DFT (r2SCAN) run on orthorhombic sodium barium iron arsenide NaBaFe4As4 (Cmmm) finished: mean Bader basin volume (Na) = 10.8 Å³, mean Bader basin volume (Ba) = 26.6 Å³, mean Bader basin volume (Fe) = 13.2 Å³, mean Bader basin volume (As) = 29.1 Å³
DFT (r2SCAN) run on tetragonal intermetallic Y2Pd3AgGa4 (P-4m2) finished: plasma frequency = 5.02 eV, rms Fermi velocity = 5.98 ×10⁵ m/s, resistivity times mean free path = 12.3 ×10⁻¹⁶ Ω m², lowest plasma frequency = 3.26 eV, highest plasma frequency = 5.70 eV, resistivity times mean free path along best axis = 9.58 ×10⁻¹⁶ Ω m²